{"compound": "methylated amorphous SiO2 with 2.8 Si-CH3/nm² and 1.4 OH/nm² (model of SiOCH)", "system": "reaction O-H* + Ru(EtCp)(dmpd) → O-Ru(EtCp)* + Hdmpd (Ru(EtCp)(dmpd) = (2,4-dimethylpentadienyl)(ethylcyclopentadienyl)ruthenium) at a full inhibitor layer of (dimethylamino)trimethylsilane (bound by SiMe3(NMe2) + H* → SiC3H9* + C2H7N; 0.7 per nm²), 10 Pa gas pressure, 1.45 nm² cell", "method": "transition-state theory on r²SCAN+rVV10", "remark": "not checked against measurements; from a constrained structure, not a true saddle; one patch of a glass that a learned potential made; the slab may have a lower form; the top may be a constrained point on the way into the layer; with estimated vibrations", "Arrhenius activation energy of the reaction from the adsorbed state at 250 °C [eV]": 1.75, "log10 of the prefactor of the reaction from the adsorbed state in s⁻¹ at 250 °C": 13.7, "log10 of the first-order rate constant for reaction of the adsorbed species, in s⁻¹, at 250 °C": -3.1, "log10 of the back-reaction rate constant in s⁻¹ at 250 °C": 4.7, "log10 of the reaction probability per surface collision at 250 °C": -16.6}